First-principles data

When a Hf atom (bonded to 4 O, and to 3 O of the surface) of intact adsorbed Hf(OMe)4 on am-HfO2 with a surface OH concentration of 6.7 per nm² (coverage = 0.84/nm2) is calculated with r2SCAN ΔSCF on r2SCAN+rVV10 geometries (remark: not checked against measurements; one small patch, and a learned potential made the glass; less sure for a transition metal in a compound), the core-level Hf 4f7/2 binding-energy shift (relative to Hf bonded to 4 O in gaseous Hf(OMe)4) is -0.25 eV, the initial-state part of the Hf 4f7/2 shift (relative to Hf bonded to 4 O in gaseous Hf(OMe)4) is 1.21 eV and the final-state (screening) part of the Hf 4f7/2 shift (relative to Hf bonded to 4 O in gaseous Hf(OMe)4) is -1.46 eV.